Calculated properties

crystal	space group	system	functional	remark	result	experiment
Lu$_2$Mo$_3$O$_{12}$ (lutetium molybdate)	C2/c	-	DD-r2SCANH with spin-orbit coupling	-	theoretical band gap 5.43 eV	-
AgNiF3	C2/m	start: HSE06	G0W0@HSE06	-	bandgap from single-shot GW on top of HSE06 4.59 eV; G0W0/HSE06 lowest spin-allowed direct bandgap 4.97 eV; spin splitting of the conduction band edge (HSE06+G0W0) 0.00 eV; valence band edge spin splitting (HSE06+G0W0) 0.14 eV	-
Ba$_3$Y$_2$O$_6$	I4/mmm	-	HSE06 hybrid DFT	-	theoretical band gap 3.99 eV	-
BaS (barium sulphide)	Pm$\bar{3}$m	-	r2SCAN+rVV10	-	ρ 5.08 g/cc; decomposition energy ΔE$_d$ (compound minus competing phases) 158 meV per atom; E$_{coh}$ 4.94 eV per atom	BaS (Fm-3m): cohesive energy 226 kcal/mol (298 K); BaS (cubic, Fm-3m): density 4.3 g/cm³ (293 K)
CaFeO$_3$ (calcium ferrate(IV))	Imma	-	r2SCAN+U	-	mean atomic volume 10.7 A^3/atom	-
Na$_3$Li$_4$Cu$_2$Br$_{11}$	P$\bar{1}$	-	r2SCAN meta-GGA	the magnetic order is undecided	largest atomic magnetic moment 0.50 Bohr magnetons; net magnetization 0.05 T; energy of the lowest non-ferromagnetic order relative to the ferromagnetic state 0.0 meV per magnetic atom	-
TlAg$_4$CuSe$_3$	Aem2	-	r2SCAN meta-GGA	-	ρ 8.07 g/cc; decomposition energy ΔE$_d$ (compound minus competing phases) 23 meV per atom; E$_{coh}$ 2.97 eV per atom	-
Al$_3$B$_2$P$_3$O$_{12}$(PO$_4$)$_2$	I$\bar{4}$	compare: mixture	PBEsol against the same mixture	-	PBEsol decomposition energy ΔE$_{decomp}$ (compound minus competing-phase mixture) 23 meV per atom	-